{"compound": "SrBiPuO₆", "space_group": "P3̄1c, trigonal", "method": "r²SCAN", "me* (∥ ab) [m_0]": 15}
{"compound": "Y₆Sb₅Se", "space_group": "C2/m, monoclinic", "method": "r2SCAN+rVV10", "volume [A^3/atom]": 28.6}
{"compound": "MgNiPt₂", "space_group": "P4/mmm, tetragonal", "method": "r²SCAN", "plasma frequency ωp [eV]": 2.87, "root-mean-square Fermi velocity [×10⁵ m/s]": 3.03, "electrical resistivity times electron MFP [×10⁻¹⁶ Ω m²]": 20.6, "minimum plasma energy ħω_p [eV]": 2.52, "max. plasma freq. [eV]": 3.03, "ρλ product along the best axis [×10⁻¹⁶ Ω m²]": 19.7}
{"compound": "FrMnF₃", "space_group": "R3̄m, rhombohedral", "method": "r2SCAN+U", "volume [A^3/atom]": 18.5}
{"compound": "Mn₂SiF₈", "space_group": "C2/m, monoclinic", "method": "r2SCAN+U", "stiffness matrix element C46 [GPa]": 7.9}
{"compound": "C₉H₈BrN₃O", "space_group": "P1̄, triclinic", "method": "r2SCAN+rVV10 shifted to the HSE06 gap", "threshold energy for direct absorption of 1 per micrometer [eV]": 4.29, "calculated blueshift of the absorption onset from the bandgap [eV]": 0.11, "threshold energy for direct absorption of 10 per micrometer [eV]": 4.33, "α at 589 nm (direct transitions only) [per μm]": 0.00, "ideal solar cell efficiency η (thickness L = 0.5 μm, direct absorption) [%]": 0.0}
{"compound": "LaPdGaAl₂", "space_group": "Imm2, orthorhombic", "method": "r²SCAN", "CIE 1976 lightness": 79, "a* coordinate in CIELAB color space": 2, "CIE b*": 5, "metric chroma C*ab": 5}
{"compound": "EuAmZrVO₆", "space_group": "Cm, monoclinic", "method": "r2SCAN+U", "Eu-site μ_spin magnitude (incl. SOC) [Bohr magnetons]": 6.46, "Am-site μ_spin magnitude (incl. SOC) [Bohr magnetons]": 5.57, "V-site μ_spin magnitude (incl. SOC) [Bohr magnetons]": 1.52, "total spin magnetic moment with spin-orbit coupling [μB per formula unit]": 14.82}
{"compound": "Cs₃Pr₂ErTe₆", "space_group": "C2/m, monoclinic", "method": "r2SCAN+rVV10", "splitting of the top two valence bands [eV]": 0.00}
{"compound": "La₃FeAg", "space_group": "C2/m, monoclinic", "method": "r²SCAN", "magnetization [T]": 0.18, "spin polarisation P(EF) [%]": -4}
{"compound": "BiZrO₄", "space_group": "P1̄, triclinic", "method": "r²SCAN", "mean atoms-in-molecules (AIM) basin volume for Bi [Å^3]": 14.9, "mean atoms-in-molecules (AIM) basin volume for Zr [Å^3]": 10.3, "mean atoms-in-molecules (AIM) basin volume for O [Å^3]": 13.6}
{"compound": "Mg(BF₄)F", "space_group": "C2/c, monoclinic", "method": "r²SCAN", "incompressibility [GPa]": 34}
{"compound": "LaYSc₂", "space_group": "Fm3̄m, cubic", "method": "r²SCAN", "spectral reflectance R(λ) at 450 nm [%]": 48, "spectral reflectance R(λ) at 550 nm [%]": 43, "spectral reflectance R(λ) at 633 nm [%]": 48, "spectral reflectance R(λ) at 650 nm [%]": 49}
{"compound": "TaHTe₂", "space_group": "R3m, rhombohedral", "method": "r2SCAN+rVV10 shifted to the HSE06 gap", "long-wavelength index of refraction": 3.46, "high-frequency dielectric constant": 12.0, "real part of the complex refractive index at 589 nm": 4.07, "double refraction at long wavelengths": 0.307, "Δn(589 nm)": 0.578, "threshold energy for direct absorption of 1 per micrometer [eV]": 2.32}
{"compound": "Ti2VMo6", "space_group": "C2/m", "method": "r²SCAN", "volume [A^3/atom]": 15.4}
{"compound": "RbLi₂SbI₆", "space_group": "R3̄, rhombohedral", "method": "r2SCAN+rVV10 shifted to the HSE06 gap", "ordinary-ray index of refraction at a wavelength of 589 nm": 2.37, "refractive index nc at 589 nm": 2.26}
{"compound": "Ta₂WTe₆", "space_group": "C2/m, monoclinic", "method": "r2SCAN+rVV10", "spectral reflectance R(λ) at 450 nm [%]": 40, "spectral reflectance R(λ) at 550 nm [%]": 40, "spectral reflectance R(λ) at 633 nm [%]": 38, "spectral reflectance R(λ) at 650 nm [%]": 38}
{"compound": "K₂TlLaI₆", "space_group": "R3, rhombohedral", "method": "r2SCAN+rVV10", "E_form [eV/atom]": -1.48}
{"compound": "CaNiPuS3", "space_group": "Cmcm", "method": "r²SCAN", "number of electrons in occupied 3d states per Ni atom": 8.8, "centre of gravity of the occupied Ni 3d states with respect to the Fermi energy [eV]": -1.81, "number of electrons in occupied 6d states per Pu atom": 2.5, "number of electrons in occupied 5f states per Pu atom": 5.3, "centre of gravity of the occupied Pu 5f states with respect to the Fermi energy [eV]": -1.41, "number of electrons in occupied 3p states per S atom": 4.7}
{"compound": "Ba₂CuOsO₆", "space_group": "I4/mmm, tetragonal", "method": "r2SCAN+U", "spectral reflectance R(λ) at 450 nm [%]": 28, "spectral reflectance R(λ) at 550 nm [%]": 23, "spectral reflectance R(λ) at 633 nm [%]": 21, "spectral reflectance R(λ) at 650 nm [%]": 21}
{"compound": "Pd₄CuIn", "space_group": "C2/m, monoclinic", "method": "r²SCAN", "In quadrupolar coupling magnitude [MHz]": 64.2, "position of the highest-frequency peak in the indium NQR spectrum [MHz]": 10.4}
{"compound": "TaRuRhIr", "space_group": "Pmmm, orthorhombic", "method": "r²SCAN", "average imaginary part of the interband relative permittivity (800–2500 nm)": 33}
{"compound": "Pt4Cu3", "space_group": "C2/m", "method": "r²SCAN", "mean atoms-in-molecules (AIM) basin volume for Pt [Å^3]": 16.2, "mean atoms-in-molecules (AIM) basin volume for Cu [Å^3]": 10.5}
{"compound": "BiSbTeO₆", "space_group": "P3̄1c, trigonal", "method": "r2SCAN shifted to the HSE06 gap with spin–orbit coupling", "ordinary-ray index of refraction at a wavelength of 589 nm": 2.76, "refractive index nc at 589 nm": 2.87}
{"compound": "C₂H₁₈MgN₂O₁₂S₂", "space_group": "P1̄, triclinic", "method": "r2SCAN+rVV10", "average QTAIM charge of N [e]": -1.17, "average QTAIM charge of H [e]": 0.47, "average QTAIM charge of Mg [e]": 1.79, "average QTAIM charge of C [e]": 0.31, "average QTAIM charge of S [e]": 4.07, "average QTAIM charge of O [e]": -1.40}
{"compound": "Sc4ZrCo", "space_group": "C2/m", "method": "r²SCAN", "plasma frequency ωp [eV]": 2.61, "root-mean-square Fermi velocity [×10⁵ m/s]": 2.49, "electrical resistivity times electron MFP [×10⁻¹⁶ Ω m²]": 19.5, "minimum plasma energy ħω_p [eV]": 2.14, "max. plasma freq. [eV]": 3.10, "ρλ product along the best axis [×10⁻¹⁶ Ω m²]": 15.1}
{"compound": "TaCoGe", "space_group": "Pnma", "method": "r²SCAN", "stiffness matrix element C11 [GPa]": 364, "stiffness matrix element C12 [GPa]": 173, "stiffness matrix element C13 [GPa]": 148, "stiffness matrix element C22 [GPa]": 336, "stiffness matrix element C23 [GPa]": 185, "stiffness matrix element C33 [GPa]": 385}
{"compound": "YNb₂O₅N", "space_group": "P1, triclinic", "method": "r2SCAN with spin–orbit coupling", "electronic band gap at the r2SCAN+SOC level [eV]": 2.99}
{"compound": "TaIrCuAl", "space_group": "F4̄3m, cubic", "method": "HSE06", "calculated Eg [eV]": 0.74}
{"compound": "La₂MoO₆", "space_group": "P2₁/c, monoclinic", "method": "r²SCAN", "modulus of rigidity (G) [GPa]": 36.4, "E-modulus [GPa]": 94.4, "Poisson ratio": 0.30, "calculated density [g/cm3]": 5.78, "K [GPa]": 69.7, "universal elastic anisotropy index": 0.99}
{"compound": "Mg₂Au₃In", "space_group": "P4/mmm, tetragonal", "method": "r²SCAN", "5d-projected local density of states at the Fermi level per eV per gold atom": 0.055, "5s-projected local density of states at the Fermi level per eV per indium atom": 0.19, "5p-projected local density of states at the Fermi level per eV per indium atom": 0.33}
{"compound": "Tl₃ThSb₃Se₈", "space_group": "R3̄m, rhombohedral", "method": "r2SCAN+rVV10", "electric field gradient Vzz at Sb [×10²¹ V/m²]": 2.74, "antimony electric field gradient (EFG) asymmetry parameter": 0.16, "Sb quadrupolar coupling magnitude [MHz]": 35.9, "position of the highest-frequency peak in the antimony NQR spectrum [MHz]": 10.7}